Calculated properties

HSE06 hybrid DFT predicts that CoPt$_3$ intermetallic [I4/mmm] (remark: doubtful: it includes the strain energy of another functional's geometry) has a formation energy of -0.30 eV per atom.
r2SCAN+SOC predicts that wurtzite-derived Mg$_2$SbN$_3$ [Cmc2$_1$] (remark: doubtful: it includes the strain energy of another functional's geometry) has a formation energy of -0.52 eV per atom.
PET-OMat-S (machine-learned potential) predicts that CsRb2Ag3P2 [R-3m] has a formation energy of -0.34 eV per atom.
SG4 predicts that Rb$_8$K$_4$AsP$_3$ [Imm2] has a formation energy of -0.15 eV per atom.